Calculated properties

Within PET-OMat-S (machine-learned potential), Pt2NiRu [Fm-3m, #225] is found to have a lowest zone-center optical phonon frequency (negative if imaginary) of 94.54 cm^-1.
Within r2SCAN, Zn3Ca2SSe4 [R3m, #160] is found to have a lowest zone-center optical phonon frequency (negative if imaginary) of -27.92 cm^-1, an ε∞ (isotropic average) of 5.163 and an orientationally averaged refractive index in the long-wavelength limit of 2.272.
Within HISS, NiIrScMg [F-43m, #216] is found to have a lowest zone-center optical phonon frequency (negative if imaginary) of 152.8 cm^-1.
InAlRaTe4 [I222, #23] (+2.4% [100] uniaxial strain) was studied in PET-MAD-S 1.6 (machine-learned potential), where its lowest zone-center optical phonon frequency (negative if imaginary) equals 19.88 cm^-1.
MoGe [P213, #198] was studied in PET-OMAD-S (machine-learned potential), where its lowest zone-center optical phonon frequency (negative if imaginary) equals 113.4 cm^-1.
Within PET-OMat-S (machine-learned potential), TiAg2BeS4 [I-42m, #121] (-3% [100] uniaxial strain) is found to have a lowest zone-center optical phonon frequency (negative if imaginary) of 48.81 cm^-1.
Ti2HfS6 [P-31m, #162] was studied in vdW-DF-C09, where its lowest zone-center optical phonon frequency (negative if imaginary) equals 74.00 cm^-1.
Within PBEsol, In3GaTe6 [R3] is found to have a lowest zone-center optical phonon frequency (negative if imaginary) of 30.11 cm^-1.
Mg2AsP7 [P1, #1] was studied in r2SCAN, where its lowest zone-center optical phonon frequency (negative if imaginary) equals 114.9 cm^-1.
Zn2CdHgSe4 [Pmm2, #25] was studied in LDA, where its lowest zone-center optical phonon frequency (negative if imaginary) equals 23.70 cm^-1.
Within r2SCAN, Zr2N2S [I4/mmm] is found to have a lowest zone-center optical phonon frequency (negative if imaginary) of 11.33 cm^-1.
Within HSE06, Ga3InPSb2As [Pmm2, #25] (-3% [001] uniaxial strain) is found to have a lowest zone-center optical phonon frequency (negative if imaginary) of 59.12 cm^-1.
Within PBEsol, VWB2 [Amm2] (at 10 GPa) is found to have a lowest zone-center optical phonon frequency (negative if imaginary) of 243.4 cm^-1.
ZnCaAsCl [R-3m, #166] was studied in rVV10, where its lowest zone-center optical phonon frequency (negative if imaginary) equals 37.30 cm^-1.
Sn3SeS5 [R3, #146] (-0.75% [11-20] uniaxial strain) was studied in HSE06+D3(BJ), where its lowest zone-center optical phonon frequency (negative if imaginary) equals 72.52 cm^-1.
Ga7InSe6S2 [P3m1, #156] (-1% [11-20] uniaxial strain) was studied in r2SCAN+D3(BJ), where its lowest zone-center optical phonon frequency (negative if imaginary) equals 12.36 cm^-1.